With LDA, we obtain for a neutral Zr vacancy (site 2 of 3) in ordered Zr<sub>1.5</sub>Ti<sub>0.5</sub>CSn in #156 (32 atoms/cell) a DOS within ~0.4 eV of E<sub>F</sub> of 0.372 states/eV per atom.
With GGA-PBEsol, we obtain for UMoN4 in P4/mmm a DOS within ~0.4 eV of E<sub>F</sub> of 0.608 states/eV per atom and a frequency of the highest optical mode at Γ in the computed cell of 704.2 cm⁻¹.
With SCAN, we obtain for a neutral Al-on-Ti antisite (next to 2 Al and 10 Ti) in Ti<sub>7</sub>Al in #225 (32 atoms/cell) a DOS within ~0.4 eV of E<sub>F</sub> of 1.356 states/eV per atom.
With r²SCAN, we obtain for Pd substituting for Pt in Co7Pt in Fm-3m (1 in 4) a DOS within ~0.4 eV of E<sub>F</sub> of 0.847 states/eV per atom, a spin polarisation near the Fermi level of -71.24 %, a total spin moment per cell of 54.55 μB and a maximum site-projected spin moment of 2.004 μB.
With rVV10, we obtain for a neutral Sn-on-Hf antisite (site 1 of 4) in Hf4SnSe9Te in Cm (30-atom cell) a DOS within ~0.4 eV of E<sub>F</sub> of 0.249 states/eV per atom.
Calculations on a neutral Rh vacancy in RhPd<sub>3</sub>Ge<sub>4</sub> in #6 (32 atoms/cell) with r²SCAN yield a DOS within ~0.4 eV of E<sub>F</sub> of 0.270 states/eV per atom.
Calculations on a neutral Ti vacancy (site 1 of 4) in Ti<sub>9</sub>NbZn<sub>2</sub> in #123 (24 atoms/cell) with r²SCAN (remark: doubtful: the average over energy may be far from the value at the Fermi level itself, and can even change the other way) yield a DOS within ~0.4 eV of E<sub>F</sub> of 1.214 states/eV per atom.
Calculations on MgNi2AuN in P4/mmm with vdW-DF-cx yield a DOS within ~0.4 eV of E<sub>F</sub> of 0.670 states/eV per atom.
Calculations on a Fe-for-Mo substitution in W<sub>2</sub>MoAl in #40 (substituted fraction x = 1/8) with r²SCAN+rVV10 yield a DOS within ~0.4 eV of E<sub>F</sub> of 0.451 states/eV per atom.
Calculations on SrPd<sub>2</sub>Bi in #166 with r²SCAN+SOC (remark: doubtful) yield a DOS within ~0.4 eV of E<sub>F</sub> of 0.460 states/eV per atom.
With r²SCAN+rVV10, we obtain for Sc2GeTe in P63/mmc a DOS within ~0.4 eV of E<sub>F</sub> of 0.193 states/eV per atom.
Calculations on Zr<sub>2</sub>PtNiGe<sub>4</sub> in #6 with r²SCAN yield a DOS within ~0.4 eV of E<sub>F</sub> of 0.419 states/eV per atom.